DFT results

r²SCAN on HSE06 geometries gives the Sr<sub>Hf</sub>–W<sub>Hf</sub> complex in monoclinic HfO<sub>2</sub> [P2<sub>1</sub>/c] (charge -2, spin 1, about C1 symmetry, nucleus: O with 2 Hf at 2.04 to 2.09 Å and 1 W at 2.08 Å, 2.08 Å from the atom with the most spin) (remark: in a test radical the isotropic part was over 25% off the all-electron value) an isotropic ¹⁷O hyperfine coupling a of -1.76 MHz and an axial ¹⁷O hyperfine coupling b (A∥ = a + 2b) of -2.34 MHz.

HSE06 gives the point defect Cr<sub>Al</sub> in corundum (Al<sub>2</sub>O<sub>3</sub>) (charge -1, spin 2, about C1 symmetry, nucleus: O with 3 Al at 1.79 to 1.91 Å and 1 Cr at 2.04 Å, 2.04 Å from the atom with the most spin) an isotropic ¹⁷O hyperfine coupling a of -7.78 MHz, an axial ¹⁷O hyperfine coupling b (A∥ = a + 2b) of -0.94 MHz, a quadrupole coupling eQVzz/h of ¹⁷O of 2.37 MHz, a field-gradient asymmetry η of 0.74, a net spin on the atom (in its Voronoi cell) of 0.071 electrons and a net s spin on the atom (in its PAW sphere) of 0.003 electrons.